We ran rev-vdW-DF2 on WOF_ad on the Si termination of tetragonal WSi₂(112) already bearing F adatoms at an areal density of 9.6 nm⁻² (A = 1.24 nm²) (remark: the surface itself rearranges; the layer rearranges into a higher form than its reference, and a lower one may exist; may include a further rebuilding of the surface) and found that its shortest bond from adsorbate W to surface Si is 2.48 Å, its shortest bond from adsorbate W to surface W is 2.94 Å, its shortest bond from adsorbate O to surface Si is 1.75 Å, its shortest bond from adsorbate O to surface W is 2.23 Å, its W-F bond length within the adsorbate is 1.87 Å and its W-O bond length within the adsorbate is 1.97 Å.